rhombohedral AlZnSr2 in R3m
functional: r2SCAN
remark: the magnetic order is undecided
magnetic moment: 0.04 μB per atom

triclinic V2Cu5O10 in P-1
functional: r²SCAN+U
magnetic moment: 0.00 μB per atom

orthorhombic GaNi4Ge3 in Pmc21
functional: r²SCAN+rVV10
magnetic moment: 0.00 μB per atom

CaY2Se2S2 in P2/m
functional: r²SCAN+rVV10
magnetic moment: 0.00 μB per atom

tetragonal In3Ba7O2 in I4/mmm
functional: r²SCAN+rVV10
magnetic moment: 0.00 μB per atom

rhombohedral TiHfCN in R3m
functional: r2SCAN
magnetic moment: 0.00 μB per atom

orthorhombic Pd5Ca4P5 in Cmcm
functional: r²SCAN+rVV10
magnetic moment: 0.00 μB per atom

Ag2BeSiS4 in I-4
functional: r²SCANh
magnetic moment: 0.00 μB per atom

tetragonal ZnLaSbO in P4/nmm
functional: r²SCAN+rVV10
magnetic moment: 0.00 μB per atom

rhombohedral Sc2O in R-3m
functional: r²SCAN+rVV10
magnetic moment: 0.00 μB per atom

cubic Ga2RhRu in Fm-3m
functional: r2SCAN
magnetic moment: 0.00 μB per atom

trigonal Zn4MgTe5 in P3m1
functional: HSE06
magnetic moment: 0.00 μB per atom

monoclinic Sc2Ho3S7 in Cm
functional: r2SCAN
remark: 4f moments left out
magnetic moment: 0.00 μB per atom

cubic HgMg3S4 in P-43m
functional: HSE06
magnetic moment: 0.00 μB per atom

rhombohedral Sc2S3 in R-3
functional: r²SCAN+rVV10
magnetic moment: 0.00 μB per atom

Hf6PtC4 in Cmcm
functional: r²SCAN+rVV10
magnetic moment: 0.00 μB per atom

Ag2BiO3 in Pnn2
functional: r2SCAN
magnetic moment: 0.00 μB per atom

orthorhombic TaMg2N3 in Cmc21
functional: r²SCAN+rVV10
magnetic moment: 0.00 μB per atom

chalcopyrite ZnSiN2
functional: r2SCAN
magnetic moment: 0.00 μB per atom

monoclinic Sc3Te2Se in C2/m
functional: r2SCAN
magnetic moment: 0.00 μB per atom

cubic In4SbS8 in F-43m
functional: r²SCAN+rVV10
magnetic moment: 0.00 μB per atom

tetragonal Pt4Pd in I4/m
functional: r2SCAN
remark: the magnetic order is undecided
magnetic moment: 0.18 μB per atom

Cu2SO4 in Fddd
functional: r²SCAN+rVV10
magnetic moment: 0.00 μB per atom

Cd5OS4 in Cmc21
functional: r²SCAN+rVV10
magnetic moment: 0.00 μB per atom